Calculated properties

Compound  Space group  Case  Theory  Remark  Result
LiRhAl2  Fm-3m, no. 225  cell and coordinates from the r²SCAN meta-GGA  LAK  -  ρ₀ × λ, isotropic constant electron mean free path 8.38 ×10⁻¹⁶ Ω m²
diamond cubic Si  Fd-3m  B on Si's site next to interstitial Mn, charge 0, spin 2, about Cs symmetry  PBEsol on HSE06 geometries  -  spin population summed over all B atoms 0.09 electrons; spin population summed over all Mn atoms 2.97 electrons; spin population summed over all Si atoms 0.94 electrons
clean (110) surface of tungsten  -  C atom (in C8H13Pt; bonded to 3 H and Pt) of reacted Pt(MeCp)Me3 (split into C8H13Pt (on W) and CH3 (on W)), surface concentration Γ = 0.88 nm⁻²  r²SCAN+rVV10  other products may be lower  r(C-H) 1.09 Å; r(C-Pt) 2.15 Å; z coordinate relative to the highest non-hydrogen atom of the slab without adsorbate 3.8 Å
In-substituted NiSi2(111) (Si-terminated, one Si → In, site depth 3.0 Å)  -  -  rev-vdW-DF2  -  Δz of In from the topmost clean-surface atoms (positive outward) -2.94 Å; off-centre displacement of the indium atom 0.10 Å; shortest In–Ni distance 2.49 Å; shortest In–Si distance 2.76 Å; AIM atomic charge q_In 0.52 e; Δr_max (host atoms) 0.29 Å
AlCl3 adsorbed on the fluorinated wurtzite ZnO(10-10) surface with a surface F density of 11.9 nm⁻²  -  adsorbed without dissociation, 0.75/nm²  rev-vdW-DF2//r²SCAN+rVV10  not checked against measurements; counts from the monomer, though the vapour can be largely dimers; the surface is metastable, as it has a lower form; at best metastable, as a reacted form is lower in r2SCAN+rVV10; a bond of the surface opens  adsorption energy (negative if bound) -1.62 eV
4H-silicon carbide  P63mc, no. 186  N-Cl pair (N_C–Cl_C), 4H polytype, +2 charge state, C site with 4 Si neighbors at 1.88–1.90 Å  r2SCAN  such values missed their lab check  C 1s binding energy shift relative to defect-free bulk in the initial-state approximation (single atom 3.9 Å from the defect centre) 1.02 eV; C 1s binding energy shift relative to defect-free bulk in the initial-state approximation (single atom 4.0 Å from the defect centre) 1.01 eV; carbon 1s initial-state core-level shift (CLS) in binding energy with respect to the pristine crystal, for the one atom with the lower value among 2 inequivalent types 4.1 Å from the center of the defect 0.60 eV; initial-state ΔEB(C 1s) w.r.t. perfect crystal (one atom at r = 4.1 Å from defect center, higher-valued of 2 site types at this r) 1.01 eV
gas-phase reaction Zr(SiCl3)Cl3 → ZrCl3 + SiCl3  -  -  ωB97M(2)//PBE0-D3(BJ)  not checked against measurements  bond dissociation energy at 298 K (as an enthalpy) 237.5 kJ mol⁻¹
gas-phase reaction CdI2 → CdI + I  -  -  a collision-limit estimate on PBE0-D3(BJ)  not checked against measurements  upper limit of log10 k∞ (k∞ in s⁻¹) at 200 °C -13.4; upper limit of log10 k∞ (k∞ in s⁻¹) at 300 °C -8.1; upper limit of log10 k∞ (k∞ in s⁻¹) at 400 °C -4.4
Hf(MeCp)2Me(OMe) adsorbed on amorphous Si2N2O with 1.7 NH2, 3.4 OH and 3.4 NH per nm²  -  adsorbed without dissociation, 0.85/nm²  r²SCAN+rVV10  not checked against measurements; one small patch, and a learned potential made the glass; the surface is metastable, as it has a lower form  adsorption energy (negative if bound) -1.10 eV
SrRuO3/t-PbTiO3 (P4mm)/SrRuO3 (001) junction with RuO2-terminated electrodes at zero bias (short circuit)  -  17 cation planes thick, ending in PbO, cubic perovskite SrRuO3 strained to fit the film, abrupt single-domain model, with Ba in place of all the outermost cations at its top interface, polarized away from the top interface, planes counted from the interface that the polarization points away from  r²SCAN+rVV10  not checked against measurements  mean net Bader charge on the cations of cation layer 7 1.44 e; mean net Bader charge on the cations of cation layer 8 2.31 e; mean net Bader charge on the cations of cation layer 9 1.44 e; mean net Bader charge on the cations of cation layer 10 2.31 e; mean net Bader charge on the cations of cation layer 11 1.44 e; mean net Bader charge on the cations of cation layer 12 2.31 e
intermediate in the aqueous cleavage of the Ge-Ge bond of GeH(SiH3)2-GeH3 (a cluster model of SiGe) by water  -  3 further explicit waters, in pure water, direct path with no adduct; at this point: with the bond broken and a new group on the center  B3LYP-D4/C-PCM  -  distance between the central Ge and the leaving Ge 4.304 Å; Ge-O bond length (entering group) 1.929 Å; angle between the newly formed bond and the leaving-group bond 86 °
a-Si3N4 with an areal density of 4.3 per nm² for NH2 and 4.3 per nm² for NH  -  reaction Ta(NtBu)(NMe2)3 → TaC10H27N4* (in which the surface's N-Si bond parts; Ta(NtBu)(NMe2)3 = (tert-butylimido)tris(dimethylamido)tantalum), lateral cell area 1.16 nm², under 10 Pa of gas  transition-state theory on ωB97M-V//r²SCAN+rVV10  r2SCAN+rVV10 missed its lab check on sticking probabilities; crowded by its periodic images; its edge-sharing tetrahedra may be unusually reactive; one patch of a glass that a learned potential made; the slab has a lower form; with estimated vibrations  base-10 logarithm of the unimolecular rate constant from the adsorbed state in s⁻¹ at 250 °C -0.3